Calculated properties

[DFT-LDA] CuGePSe in R3m, As substituting for Se, 1 in 13: near-Fermi-level density of states (DOS, window half-width ≈ 0.4 eV) = 0.236 states/eV per atom
[MACE-MPA-0 (machine-learned potential)] Sc₄SeTe₄ in C2/m: lowest zone-centre optic mode frequency (negative when imaginary) = 58.25 1/cm
[DFT-LDA] Al₂As₄BIn(112̄0) surface in R3m, 5.9 Å film (remark: doubtful: it includes the strain energy of another functional's geometry): surface energy σ = 0.60 J/m²
[DFT (PBEsol)] BiLaO₆SrZr in R3 (remark: doubtful: two programs disagree under PBEsol): harmonic average of the effective mass of holes over crystal directions = 2.142 mₑ, modulus of rigidity (Hill average) = 38.64 GPa, VRH-averaged elastic modulus E = 101.6 GPa, Poisson's ratio (Voigt–Reuss–Hill average) = 0.315, longitudinal sound speed in the polycrystalline material = 4.658 km/s, transverse sound velocity v_t of the polycrystalline aggregate = 2.419 km/s
[DFT (PBEsol)] AsHfPZr(112̄0) surface in P3̄m1, 3.7 Å film: surface energy σ = 1.50 J/m²
[MACE-MPA-0 (machine-learned potential)] CdSiN2 in Pna21, P substituting for N (site 2 of 2), 1 in 16: substitutional energy = 2.31 eV
[r2SCAN meta-GGA] Al₃FeSi₂ in I4cm: a-axis length = 6.018 Å, lattice parameter c = 9.470 Å
[rev-vdW-DF2] Cr3Si-type AlMo₃: near-Fermi-level density of states (DOS, window half-width ≈ 0.4 eV) = 0.450 states/eV per atom
[r2SCAN meta-GGA] Li₂Na₂NpO₅ in Cm: average volume per atom = 11.6 Å^3/atom
[r2SCAN-L] terbium dodecaboride in Fm3̄m (remark: doubtful: differences from other cells or methods may come from unequal k-meshes, smearings or other settings): spin polarisation of the electronic states near the Fermi level = -76.59 %
[MEAM (force field)] CoCu(0001) surface in R3̄m, 16.4 Å film: surface energy σ = 1.24 J/m²
[r2SCAN meta-GGA] La₈Zn(110) surface in I4/mmm, 22.6 Å film: computed band gap E_g = 0.00 eV
[DFT (PBEsol)] Ta2Pd4Au3 in C2/m, (100) surface, 8.4 Å film: near-Fermi-level density of states (DOS, window half-width ≈ 0.2 eV) = 0.501 states/eV per atom
[BEEF-vdW] TaRuCo in P63/mmc, (10-10) surface, 14.6 Å film: magnetic moment = 0.06 μB per atom
[DFT-LDA] Ca₂Ni₃Si₄Zn in C222, Fe replacing Ni (Fe_Ni) (4-fold site), 1 in 9: near-Fermi-level density of states (DOS, window half-width ≈ 0.4 eV) = 0.488 states/eV per atom, spin polarisation of the electronic states near the Fermi level = -5.44 %, maximum atom-resolved spin moment = 1.508 Bohr magnetons
[HSE06+D3(BJ)] V2Se in P4/nmm: near-Fermi-level density of states (DOS, window half-width ≈ 0.4 eV) = 0.561 states/eV per atom